DFT results

Within PW91, GaInN4ScY in Pmm2 (remark: doubtful: it includes the strain energy of another functional's geometry) is found to have a mixing energy relative to Y2ScInN4 and Ga2ScInN4 in the Pmmm structure of -16.80 meV/atom.